Calculated properties

r²SCAN+rVV10 run on Sc2PS [R-3m] finished: calculated density = 3.50 g/cc, decomposition energy ΔE_d (compound minus competing phases) = -2 meV/atom, E_coh per atom = 5.75 eV atom⁻¹, electronic DOS g(E_F) = 0.36 per eV per atom
r²SCAN run on CaPO3F [P-3m1] finished: calculated density = 2.66 g/cc, E_coh per atom = 5.54 eV atom⁻¹